Simulation summary

At the DFT-r2SCAN level, a Zn atom (neighbours O at 1.91, 1.91 and 2.01 Å; H at 1.70 Å; nearest metal In at 2.97 Å; 1.7 Å from the defect) at interstitial H (charge -1; as H on metal; nearest metals Zn at 1.7 Å, In at 1.9 Å, In at 2.2 Å, In at 2.8 Å and In at 3.2 Å) in amorphous In-Ga-Zn oxide (In:Ga:Zn = 3:1:2) (remark: not checked against measurements; a learned potential made the glass; usually not the lowest form at this charge; without the cell's charged background, about 0.2 eV higher per unit of positive charge; with the core hole its sign may differ) shows an initial-state ΔBE(Zn 1s) vs. the Zn mean in the defect-free film of 0.56 eV and a Zn 1s BE shift (initial state only, same atom, defective minus pristine) of 0.70 eV.

At the DFT-r2SCAN level, a Zn atom (bonded to 4 O; 3.75 Å from the defect) at an O vacancy (charge +2; the missing O was bonded to 1 In and 2 Zn; nearest metals Zn at 2.0 Å, In at 2.2 Å, Zn at 2.4 Å, Ga at 2.7 Å and Ga at 2.7 Å) in amorphous InGaZnO4 (remark: not checked against measurements; a learned potential made the glass; without the cell's charged background, about 0.2 eV higher per unit of positive charge; with the core hole its sign may differ) shows an initial-state ΔBE(Zn 1s) vs. the Zn mean in the defect-free film of -0.06 eV and a Zn 1s BE shift (initial state only, same atom, defective minus pristine) of -0.17 eV.

At the DFT-r2SCAN level, a Zn atom (bonded to 4 O; 2.85 Å from the defect) at an O vacancy holding one H (charge +1; as H on metal; the missing O was bonded to 1 In, 1 Ga and 2 Zn; nearest metals Zn at 1.9 Å, Zn at 2.0 Å, Ga at 2.4 Å, In at 2.4 Å and Zn at 2.9 Å) in amorphous In-Ga-Zn-O (In:Ga:Zn = 1:3:6) (remark: not checked against measurements; a learned potential made the glass; without the cell's charged background, about 0.2 eV higher per unit of positive charge; with the core hole its sign may differ) shows an initial-state ΔBE(Zn 1s) vs. the Zn mean in the defect-free film of 0.40 eV and a Zn 1s BE shift (initial state only, same atom, defective minus pristine) of 0.08 eV.

At the DFT-r2SCAN level, a Zn atom (bonded to 4 O; 2.85 Å from the defect) at an O vacancy holding one H (charge +1; as H on metal; the missing O was bonded to 1 Ga and 2 Zn; nearest metals Zn at 2.0 Å, Ga at 2.1 Å, Zn at 2.3 Å, Ga at 2.9 Å and Ga at 3.2 Å) in a-Ga-Zn-O (cation ratio Ga:Zn = 1:1) (remark: not checked against measurements; a learned potential made the glass; without the cell's charged background, about 0.2 eV higher per unit of positive charge; with the core hole its sign may differ) shows an initial-state ΔBE(Zn 1s) vs. the Zn mean in the defect-free film of 0.36 eV and a Zn 1s BE shift (initial state only, same atom, defective minus pristine) of -0.06 eV.